Calculated properties

- amorphous form of InGaZnO4, O atom (neighbours Ga at 1.91 Å (which has 3 O), Zn at 2.02 Å (4 O), Zn at 2.07 Å (4 O), Zn at 2.08 Å (4 O); 2.74 Å from the defect) at an O vacancy (charge 0; the missing O was bonded to 2 Ga and 1 Zn; nearest metals Ga at 1.4 Å, Ga at 1.5 Å, Zn at 2.8 Å, In at 2.9 Å and In at 3.4 Å): LAK on r2SCAN geometries (remark: such values missed their lab check; a learned potential made the glass; includes a lasting rearrangement of the glass) quadrupole coupling C_Q of ¹⁷O -3.00 MHz, field-gradient asymmetry η 0.70